DFT results

| Formula | System | Method | Remark | Smallest bonded Co–Si distance [Å] | max. Co-Si bond distance [Å] | Cobalt–silicon bond distance to the adsorbate [Å] |
|---|---|---|---|---|---|---|
| clean CoSi₂(111) with the surface stacking sequence Si/Co/Si | surface Co atom (bonded to 7 Si, and to Si of the adsorbate; 0.4 Å below the adsorbate-free surface's top heavy atom) beside reacted SiCl4 (split into Cl2Si (on Co) and 2 × Cl (on Co and Si)), adsorbed at an areal density of 0.91/nm² | r2SCAN+rVV10 | other products may be lower | 2.24 | 2.51 | 2.12 |